DFT results

## BaNi2(AsO4)2 (R-3)
spin-polarised G0W0@r2SCAN (with PBEsol+U's spin-orbit coupling added) results
CBM spin splitting (G0W0+SOC, r²SCAN starting point): 0.00 eV
r2SCAN+G0W0 band gap with SOC: 4.62 eV
r2SCAN+G0W0+SOC separation between the conduction band edge and the lowest unoccupied d state: 0.48 eV

## rhombohedral Be2NiO4 (beryllium nickel oxide) (R-3m, No. 166)
r2SCAN+rVV10 results
bulk elastic modulus: 104 GPa

## tetragonal YIr2B2C (I4/mmm, No. 139)
r2SCAN results
volume: 12.5 Å^3/atom

## tetragonal Ba2CaBr6 (barium calcium bromide) (I4/m, No. 87)
r2SCAN+rVV10 results
density ρ: 4.45 g cm⁻³
formation energy with respect to competing phases: 103 meV per atom
cohesive energy of the solid: 4.09 eV atom⁻¹